RPBE gives NiAs-type SnIr [P6$_{3}$/mmc] a density of states within about 0.2 eV of the Fermi level of 0.421 states/eV per atom and a mean Fermi velocity of 7.121 10⁵ m/s. GW (G0W0 from PBE) predicts that TiSiO$_{4}$ [Cmmm] has a theoretical smallest direct gap of 2.710 eV. GGA-PBEsol gives Ge5SeTe4 [R3m] a density of 5.428 g/cm³, a mean distance to the nearest neighbour of 2.689 Å, a lattice constant a of 4.978 Å, a lattice constant c of 40.73 Å and a mean distance from the Ge site to its 4 nearest neighbours of 2.828 Å. GGA-PBEsol gives Co$_{3}$W [Pmmm] (non-spin-polarized) a density of states within about 0.4 eV of the Fermi level of 1.426 states/eV per atom and an energy relative to the ferromagnetic start of 34.33 meV per Co atom.